DFT results

Mg3V4P6O24 in P-1, No. 2 by r2SCAN+U → volume 11.0 Å³/atom